DFT results

compound; space group; theory; result
Ca2SiS4; Pnma; DFT-r2SCAN; "root-mean-square displacement of Ca along one axis at 0 K 0.055 Å; root-mean-square displacement of Si along one axis at 0 K 0.049 Å; root-mean-square displacement of S along one axis at 0 K 0.055 Å"
aluminum monoxycarbide; #122; DFT-r2SCAN; "root-mean-square displacement of Al along one axis at 0 K 0.045 Å; root-mean-square displacement of C along one axis at 0 K 0.051 Å; root-mean-square displacement of O along one axis at 0 K 0.052 Å"
CaZn2N2; #164; DFT-r2SCAN; "root-mean-square displacement of Ca along one axis at 0 K 0.045 Å; root-mean-square displacement of Zn along one axis at 0 K 0.041 Å; root-mean-square displacement of N along one axis at 0 K 0.055 Å"
beta-FeP4; C2/c; DFT-r2SCAN; "root-mean-square displacement of Fe along one axis at 0 K 0.034 Å; root-mean-square displacement of P along one axis at 0 K 0.042 Å"